First-principles data

According to r²SCAN, HfGeO4 (space group P4/mmm) has a density of 8.797 g/cm³, an average nearest-neighbour interatomic distance of 2.111 Å, a lattice parameter a of 3.475 Å, a c of 4.925 Å and a Ge-site bond length averaged over the 8 nearest neighbours of 2.102 Å.
According to r²SCAN, rhombohedral Bi3Sn3Th2 (space group R-3m) (uniaxial [0001] strain of +1.5%) has an atomic volume of 28.8 Å3/atom.
According to r2SCAN+rVV10, SiO2 (space group P6422) (-2.4% biaxial strain in the (0001) plane) (remark: doubtful) has a harmonic mean of the directional hole effective masses of 2.181 m_0.
According to r²SCAN, NbMoN2 (space group P-3m1) (+1% biaxial strain in the (0001) plane) has an ε_⊥ (normal to the (0001) plane) of -0.492 %.